Compound  Symmetry  System  Method  Remark  Result
clean InP(110) surface  -  N atom (bonded to 2 C, and to In of the surface) of intact adsorbed pyridine, coverage 0.68 per nm²  r2SCAN+rVV10  -  bond length N-C 1.34 Å; bond length N-In (to the surface) 2.31 Å; height above the adsorbate-free surface's top heavy atom 1.5 Å
product complex of the gas-phase ligand exchange MoH2Cp2 + TiCl4 → MoHCp2Cl + TiHCl3  -  singlet  ωB97X-D3(BJ)  -  entropy at 298 K and 1 bar relative to the separated reactants -168.8 J/(mol K); Mo-Ti distance (additional bond between the two reactants) 3.39 Å; Mo-Ti Mayer bond order (additional bond between the two reactants) 0.19; H-Ti distance (additional bond between the two reactants) 2.22 Å; H-Ti Mayer bond order (additional bond between the two reactants) 0.14; total Hirshfeld charge on the first reactant's atoms 0.48 e
luzonite Ga3AlAs4  P-43m  Mo(Ga), an ordered alloy  r2SCAN with HSE06 band edges  -  zero phonon line (hole capture at charge 0) 0.92 eV; relaxation energy (hole capture at charge 0) 0.06 eV; emission width at 300 K (hole capture at charge 0) 0.13 eV
hexagonal molybdenum monocarbide  P-6m2  interstitial Be (Be(i)) diffusion  optB86b-vdW on r2SCAN geometries  not checked against measurements  migration barrier (within the (001) plane) 4.39 eV; upper bound on the migration barrier (in all three dimensions) 5.91 eV; solution energy at the highest saddle (against bulk Be) 4.81 eV
gas-phase oxidative addition of CH3OH to Mo(C6H6)(CO)2 to form MoH(C6H6)(CH3O)(CO)2  -  -  transition-state theory with Eckart tunneling on ωB97M-V//ωB97X-D3(BJ)  this method missed its lab check on rates; may be far slower at low pressure  log10 of the rate constant in cm³ molecule⁻¹ s⁻¹ (100 °C, high-pressure limit) -18.5; log10 of the rate constant in cm³ molecule⁻¹ s⁻¹ (200 °C, high-pressure limit) -17.7; log10 of the rate constant in cm³ molecule⁻¹ s⁻¹ (300 °C, high-pressure limit) -17.1; log10 of the rate constant in cm³ molecule⁻¹ s⁻¹ (400 °C, high-pressure limit) -16.6
orthorhombic hafnia  Pca21  (Mg(Hf) + V(O)) complex, charge +1, spin 1/2, on the O site with 3 Hf at a mean 2.10 Å, about C1 symmetry, nucleus: Hf with 7 O at 2.09 to 2.21 Å, 2.14 Å from the atom with the most spin  r2SCAN on HSE06 geometries  this charge is never the stable one; the electron may be partly the host's own  net spin on the atom (in its Voronoi cell) -0.013 electrons
a single Sb adatom on Ta(110)  -  -  r2SCAN+rVV10  -  distance to the nearest Ta atom (at the easiest hop's saddle) 2.75 Å; height above the clean surface's outermost atom (at the easiest hop's saddle) 2.22 Å; Bader charge (at the easiest hop's saddle) -0.65 e; magnitude of its Hirshfeld spin moment (at the easiest hop's saddle) 0.00 μB
monoclinic InAl7N8  Cm  Ba(In), an ordered alloy  DD-RSH-CAM  this method missed its lab check on levels  zero phonon line (electron capture at charge 0) 2.84 eV; relaxation energy (electron capture at charge 0) 0.85 eV; mean phonon energy (electron capture at charge 0) 66 meV; lower bound on the Huang Rhys factor (electron capture at charge 0) 12.8; classical barrier to nonradiative capture (electron capture at charge 0) 1.17 eV; emission peak if radiative (electron capture at charge 0) 1.99 eV
amorphous InGaZnO_x (In/Ga/Zn molar ratio 1/4/1)  -  Ga atom (bonded to 4 O; 3.41 Å from the defect) at an O vacancy (charge 0; the missing O was bonded to 1 In and 2 Ga; nearest metals In at 1.2 Å, Ga at 1.6 Å, Ga at 3.2 Å, Ga at 3.3 Å and Ga at 3.4 Å)  DFT-r2SCAN  such values missed their lab check; a learned potential made the glass; includes a lasting rearrangement of the glass  quadrupole coupling C_Q of ⁷¹Ga -16.6 MHz; field-gradient asymmetry η 0.18
glassy Ga2O3  -  O atom (neighbours Ga at 1.85 Å (which has 4 O), Ga at 1.91 Å (5 O), Ga at 1.96 Å (5 O); 2.31 Å from the defect) at an O vacancy (charge +2; the missing O was bonded to 4 Ga; nearest metals Ga at 2.1 Å, Ga at 2.2 Å, Ga at 2.3 Å, Ga at 2.5 Å and Ga at 3.4 Å), 1 eV broadening, energy scale calibrated to ZnO's measured peak  r2SCAN with a full core hole  such values missed their lab check; a learned potential made the glass  onset of the O K-edge absorption (where the cross-section reaches 0.25 Mb) 532.62 eV; centroid of the O K-edge absorption (over 528 to 548 eV) 538.87 eV; peak energy of the O K-edge absorption (1st of 4 peaks) 533.8 eV; peak energy of the O K-edge absorption (2nd of 4 peaks) 535.4 eV; peak energy of the O K-edge absorption (3rd of 4 peaks) 537.3 eV; peak energy of the O K-edge absorption (4th of 4 peaks) 541.7 eV
Si(100)-(2×1), with one Cl on each dimer atom  -  one impact of a neutral 25 eV Cl atom, incident along the normal, on a line that passes 1.91 Å from Si 1.2 Å below the top and 0.14 Å from Si 2.5 Å below the top, slab at 0 K, depths below the host's highest atom, negative above it  r2SCAN molecular dynamics  the slab is thin for this impact; one trajectory, not a mean  depth of the projectile (at 545.4 fs) 1.62 Å
an isolated pair of neutral Hf and Hg atoms  -  lowest electronic state found, classical scattering by the repulsive part of the potential, Hf striking Hg at rest, by laboratory energy  scalar-relativistic r2SCAN  not checked against measurements  nuclear stopping cross section (at 189 eV) 530 eV Å²; nuclear stopping cross section (at 567 eV) 1050 eV Å²; nuclear stopping cross section (at 1890 eV) 2080 eV Å²; nuclear stopping cross section (at 5669 eV) 3680 eV Å²
hydroxylated wurtzite ZnO(0001) surface with 5.6 OH per nm² in bridge sites  -  Cl atom (bonded to Zn of the surface) of reacted SiH2Cl2 (split into ClH2Si (on O) and Cl (on Zn)), coverage 0.92 per nm²  HSE06 ΔSCF on r2SCAN+rVV10 geometries  its lab check passed, but had no case like this; the slab has an unscreened polarization field; the slab's own field lowers the top's lines by roughly 0.2 eV against the substrate's; other products may be lower  core-level Cl 2p3/2 binding energy (from the vacuum level of the adsorbate-free surface, calibrated to one measured line) 201.46 eV
a-InZnO (In:Zn = 5:1)  -  O atom (bonded to 4 In at 2.20 to 2.25 Å), defect-free, quenched sample 3  r2SCAN with semicore states  such values missed their lab check; a learned potential made the glass  quadrupole coupling C_Q of ¹⁷O -2.44 MHz
P on Si's site with added H near the interface of Si4O5N2 on Si(001)  -  7.7 Å into the Si from interface 1  DFT-HSE06  one site in one model; its depth differs with its charge; not checked against measurements  binding energy (positive if bound) relative to interstitial H 5.5 Å into the Si (Fermi level at the VBM of Si) -0.42 eV
amorphous InGaZnO4 with a low mass density of 5.53 g cm⁻³  -  O atom (bonded to 2 In and 2 Zn; to 2 In and 1 Zn without the defect; 3.70 Å from the defect) at interstitial H (charge +1; as a hydroxyl; nearest metals Ga at 2.3 Å, Zn at 2.3 Å, Zn at 2.7 Å, Ga at 2.8 Å and In at 3.0 Å)  DFT-r2SCAN  not checked against measurements; a learned potential made the glass; without the cell's charged background, about 0.2 eV higher per unit of positive charge; with the core hole its sign may differ  initial-state O 1s binding-energy shift (relative to its element's mean in the defect-free film) 0.65 eV; initial-state O 1s binding-energy shift (relative to the same atom without the defect) 1.06 eV
single-silanol-terminated (101) surface of α-cristobalite SiO2 with a hydroxyl density of 4.9 nm⁻²  -  etch step (*O)3SiF + HCl(g) + H2O(g) → (*O)2SiClF + *OH + H2O(g) (HCl breaking the Si-O back bond, with H2O as the proton's relay), 1.63 nm² cell  HSE06-D3(BJ)//r2SCAN+rVV10  not checked against measurements; a proton is already shared or passed in the adsorbed state  co-adsorption energy of both molecules before reaction (negative if bound) -1.34 eV
CO* on Ir(100)  -  1.19 nm² cell  rev-vdW-DF2  the surface itself rearranges; a forced packing, past saturation  mean adsorption energy per adsorbate (negative if bound) (18.5 per nm²) -0.71 eV
N absorbed interstitially just beneath the RhAl(110) surface with Al/Rh termination  -  1.3 N atoms/nm², most stable site up to 2.15 Å deep  BEEF-vdW on rescaled rev-vdW-DF2 geometries  the same calculation in rev-vdW-DF2 missed its lab check on pure metals  absorption energy (N taken from gaseous NH3 minus 3/2 H2, negative if exothermic) 2.83 eV; energy relative to N on the surface 1.66 eV
gaseous Nb(OH)4  -  name: tetrahydroxoniobium  binary-encounter-Bethe (BEB) theory on G0W0 levels//ωB97X-D3(BJ)  not checked against measurements  electron-impact ionization rate coefficient (Maxwellian electrons, kT = 2 eV) 5.2e-16 m³/s; electron-impact ionization rate coefficient (Maxwellian electrons, kT = 3 eV) 3.2e-15 m³/s; electron-impact ionization rate coefficient (Maxwellian electrons, kT = 5 eV) 1.8e-14 m³/s; electron-impact ionization rate coefficient (Maxwellian electrons, kT = 10 eV) 9.1e-14 m³/s
clean amorphous Al2O3 surface  -  ligand transfer O* + TiF4 → O-TiF3* + F*, which hands F to a top Al atom (originally bonded to 3 O), 1.11 nm² cell  rev-vdW-DF2//r2SCAN+rVV10  not checked against measurements; one patch of a glass that a learned potential made  adsorption energy before reaction (negative if bound) -2.34 eV
monoclinic zirconium dioxide  P21/c  Au(Zr), net spin 1 μB at charge -2 and 0 μB at charge -3, in a metastable form at charge -3  DFT-HSE06  the host also self-traps holes; such energies were too low in their lab check  vertical emission energy if radiative (hole capture at charge -3) 2.17 eV; vertical photoionization energy (hole release from charge -2) 4.96 eV
a Ge dangling bond (backed by two Si and one Ge) near the interface of SiO2 on relaxed Si0.75Ge0.25(001)  -  1.4 Å into the Si0.75Ge0.25 from interface 1, total charge 0, reaction: Ge• + H2O → Ge-OH + H  r2SCAN+rVV10  one path at one site in one model; the released atom ends up bonded, not free; the products have a lower arrangement; not checked against measurements  energy of the final state relative to the neutral dangling bond alone and H2O in the gas 0.67 eV
interstitial B at the coincidence interface of Al-terminated θ-CuAl2(001) with Ti(0001)  -  one solute atom per 1.08 nm², matched at 3:15 surface cells, rotated by 15°, Ti strained by 0.1% and -3.6%  DFT-r2SCAN  not checked against measurements; an idealized interface, with no sites tried inside the Ti; the partner has distorted; may depend strongly on the coverage; the host has moments that may be an artifact; the interface was relaxed in a higher electronic state  segregation energy from an interstitial site in bulk CuAl2 (negative if bound) (most stable site) -2.21 eV
hexagonal cadmium sulphide  P63mc  wurtzite structure, in tension along [2-1-10], other stresses relaxed  DFT-r2SCAN  -  Young's modulus (at small strain) 49 GPa
bare Ti(0001) slab  -  surface Ti atom (bonded to H and 9 Ti, and to N of the adsorbate; 0.1 Å above the adsorbate-free surface's top heavy atom) beside the adsorbed product of the step NH3 → NH2* + H* (NH3 dissociates at a bond to H), coverage 0.84 per nm²  r2SCAN ΔSCF on r2SCAN+rVV10 geometries  its lab check passed, but had no case like this; the product may have lower forms  core-level Ti 2p3/2 binding energy (from the Fermi level, calibrated to one measured line) 453.85 eV; core-level Ti 2p3/2 binding-energy shift (relative to the substrate's own line) 0.12 eV; initial-state part of the Ti 2p3/2 shift (relative to the substrate's own line) 0.27 eV; final-state (screening) part of the Ti 2p3/2 shift (relative to the substrate's own line) -0.15 eV
Al7BN8  Cm  vanadium (V, which isn't a vacancy) on B's site, an ordered alloy  DD-RSH-CAM  this method missed its lab check on levels  zero phonon line (electron capture at charge +1) 3.98 eV; relaxation energy (electron capture at charge +1) 0.97 eV; mean phonon energy (electron capture at charge +1) 96 meV; lower bound on the Huang Rhys factor (electron capture at charge +1) 10.2; classical barrier to nonradiative capture (electron capture at charge +1) 2.32 eV; emission peak if radiative (electron capture at charge +1) 3.01 eV
4H-SiC (0001) bearing a single OH on each uppermost Si atom  -  ordered monolayer of the silanetriol C4H12O3Si (O-H* + R-Si(OH)3 → O-Si(OH)2R* + H2O, R = butyl), 4.07 molecules per nm², 1 per cell  rev-vdW-DF2  this kind of calculation missed its lab check; on the hexagonally stacked one of this polytype's two terraces; such changes were mostly too negative; the silanes aren't cross-linked; the uncoated slab has two close forms, which differ in work function  change in work function on coating (the step in the vacuum level, with no band bending) 0.81 eV
hexagonal vanadium aluminum carbide  P63/mmc  Cl bound to the C vacancy, Cl next to 6 V, including the vacancy's formation, Cl taken from HCl with release of H2, removed C referred to the pure element  DFT-r2SCAN  not checked against measurements  solution energy (without zero-point energy) 4.78 eV; solution energy (with zero-point energy) 4.81 eV
transition state for the gas-phase protolysis reaction MoBr4 + H2O2 → Mo(OOH)Br3 + HBr  -  triplet path  ωB97X-D3(BJ)  -  magnitude of the imaginary frequency 693 cm-1; total Hirshfeld charge on the first reactant's atoms -0.08 e; net spin population on the first reactant's atoms 1.96
hydroxylated (001) face of anatase-phase TiO2 bearing 4.7 terminal OH groups per square nanometer  -  surface Ti atom (bonded to 4 O, and to O of the adsorbate; 1.5 Å below the adsorbate-free surface's top heavy atom) beside reacted butanal (turned into C4H9O2 (with OH from the slab, on Ti)), coverage 0.78 per nm²  r2SCAN ΔSCF on r2SCAN+rVV10 geometries  the real surface's full reconstruction is left out; other products may be lower; less sure for a transition metal in a compound  core-level Ti 2p3/2 binding-energy shift (relative to the substrate's own line) -0.36 eV; initial-state part of the Ti 2p3/2 shift (relative to the substrate's own line) -0.58 eV; final-state (screening) part of the Ti 2p3/2 shift (relative to the substrate's own line) 0.22 eV
V_Ga near the interface of pseudomorphic In0.5Ga0.5As on InP(001)  -  2.3 Å into the In0.5Ga0.5As from interface 1, at a site bonded to 4 As, Fermi level at the VBM of In0.5Ga0.5As, against α-Ga  DFT-HSE06  one site in one model; the defect moves or rebonds away from this site; a hybrid's energy for a metal is a doubtful reference; not checked against measurements  formation energy (charge +3) 3.06 eV; formation energy (charge +2) 3.23 eV